Calculated properties

gaseous GaMe3(OMe2), name: (dimethyl ether)trimethylgallium by ωB97X-D3(BJ) => distance from the gallium centre to a ligand carbon atom 1.986 angstrom, distance between Ga and O 2.197 angstrom, minimum C-Ga-C angle 118 °, maximum C-Ga-C angle 119 °, min ∠C-Ga-O 97 °, largest C–Ga–O bond angle 98 °
restructured amorphous SiO2 surface bearing free OH groups following uptake of 2.8 HCl per nm², 1.45 nm² supercell by r2SCAN+rVV10 (remark: a rebuilt layer, which a real surface needn't reach; from a provisional projection; one patch of a glass that a learned potential made) => avg. ICOHP (Si–O back bonds, intact), before modification, surface Si binding 1 added Cl -8.72 eV, ICOHP_avg,after of retained Si–O back bonds for surface Si coordinated by 1 added Cl -8.75 eV
MoSi2 (molybdenum disilicide) (space group I4/mmm, No. 139), substitutional palladium impurity at the molybdenum site (Pd_Mo) by PBEsol (remark: not checked against measurements) => ΔE_f relative to the most stable Pd site (Mo-rich limit set by E_f = 0 for a native defect) 3.64 eV, ΔE_f relative to the most stable Pd site (Si-rich limit set by E_f = 0 for a native defect) 0.00 eV, defect formation energy relative to the lowest-energy Pd site, with chemical potentials halfway between their extremes 0.00 eV
a-Si3N4 with 4.3 NH2/nm² and 4.3 NH/nm², bis(cyclopentadienyl)dimethylhafnium adsorbed, surface cell area 1.16 nm² by transition-state theory on optB88-vdW//r2SCAN+rVV10 (remark: not checked against measurements; one patch of a glass that a learned potential made; the slab has a lower form) => Arrhenius parameter E_a of molecular desorption at 250 °C 0.87 eV, log10 k_des (k_des in s⁻¹) for desorption of the intact molecule at 150 °C 7.3, log10 k_des (k_des in s⁻¹) for desorption of the intact molecule at 250 °C 9.3, log10 k_des (k_des in s⁻¹) for desorption of the intact molecule at 350 °C 10.6, log10 k_des (k_des in s⁻¹) for desorption of the intact molecule at 450 °C 11.6